Calculated properties

Q: What does DFT-r2SCAN give for Ir2Si [Fm-3m] (remark: without LO-TO splitting)?
A: The highest-frequency Γ mode without LO–TO splitting is 386 cm-1.

Task: estimate the DFT-HSE06 result for Cs$_3$TaO$_2$S$_2$ [Imm2] (at 1 GPa).
Answer: calculated lowest direct bandgap 4.296 eV

Task: estimate the DFT-r2SCAN result for K$_2$MgH$_3$F [Immm] (ε$_{biax}$ = +2% in the (001) plane, all other strains zero) (remark: without LO-TO splitting).
Answer: highest-frequency Γ mode without LO–TO splitting 1129 cm-1

Q: What does DFT-HSE06 give for RbLiPtF$_6$ [P312] (remark: without LO-TO splitting)?
A: The highest-frequency Γ mode without LO–TO splitting is 609 cm-1.

Q: What does DFT-HSE06 give for RuPdZnGa [F-43m]?
A: The calculated E$_{gap}$ is 0.0 eV.

Task: estimate the MACE-MPA-0 (machine-learned potential) result for Lu$_3$AgO$_6$ [P2/m].
Answer: lowest zone-center optical phonon frequency (negative if imaginary) -147.1 cm-1

Q: What does DFT-HSE06 give for CoPd$_5$ [P-62m] (+0.75% biaxial strain parallel to (10-10)) (remark: doubtful: the cells may be in different spin or electronic states, so their differences needn't come from the stated change)?
A: The V/N is 15 Å³/atom.

Q: What does OFR2 give for ordered Sc$_{0.25}$In$_{0.5}$Al$_{0.25}$N [Cmmm] (at 3 GPa)?
A: The V/N is 11 Å³/atom.

Q: What does PET-OMat-S (machine-learned potential) give for Ti2Co2Cu [Immm] (remark: without LO-TO splitting)?
A: The highest-frequency Γ mode without LO–TO splitting is 322 cm-1.

Q: What does optB88-vdW give for ordered Hf$_{0.5}$Ti$_{0.5}$SSe [C2/m]?
A: The lowest zone-center optical phonon frequency (negative if imaginary) is -78.30 cm-1.

Q: What does DFT-HSE06 give for HgTl$_2$PbCl$_4$ [C2/m] (ε$_{biax}$ = -3% in the (100) plane, all other strains zero)?
A: The calculated E$_{gap}$ is 2.1 eV.

Q: What does r²SCAN+SOC give for PdAgZnIn [F-43m]?
A: The DOS near E$_F$ (about ±0.2 eV) is 0.269 states/eV per atom and the average Fermi velocity is 13.06 10⁵ m/s.